KCa₂PuBr₈ [P2/m, #10] | r2SCAN+rVV10 | distance to the convex hull 60 meV/atom | cohesive energy (E_coh) 3.82 eV atom⁻¹ | mass per unit volume 4.05 g cm⁻³ | ΔEf with SOC -2.073 eV atom⁻¹